DFT results

Compound, Symmetry, Case, Method, Substitution energy [eV]
pyrochlore lanthanum stannate, -, "carbon on the oxygen site (next to 2 Sn), substituted fraction x = 1/28", GGA-PBEsol, 8.27
δ-Al3Ni2, -, "chromium on the aluminum site (6-fold site), substituted fraction x = 1/18", r2SCAN+rVV10, 2.14
rhombohedral Zr3Mo3N4, R32, "hafnium on the zirconium site, substituted fraction x = 1/12", GGA-PBEsol, 0.11
monoclinic Mg3Cd4S6Se, Cm, "indium on the cadmium site (site 1 of 4), substituted fraction x = 1/8", r2SCAN+rVV10, 1.18